crystal	space group	theory	formation energy from the elements [eV/atom]
Pb23TiSn8Te32	#8	r²SCAN+rVV10	-0.43
TiNbC2	#123	r2SCAN meta-GGA	-0.84
Dy2Rh3Si	#166	r2SCAN meta-GGA	-1.05
Sr2Pd3	Cmce	r2SCAN meta-GGA	-0.65
lithium beryllium silicate	#7	HSE06 hybrid DFT	-2.73
Sr3AuZr4(AsO4)8	#1	DFT (PBEsol)	-2.04
FeNi2	Immm	r2SCAN meta-GGA	-0.09
Co2RuSn2	Pmma	r2SCAN meta-GGA	0.12
scandium disilicate	#14	r²SCAN+rVV10	-3.42
potassium zirconate	#62	HSE06 hybrid DFT	-2.54
Bi2Ge3O9	P63/m	r2SCAN meta-GGA	-1.65
ThSn2	Cmcm	r2SCAN meta-GGA	-0.58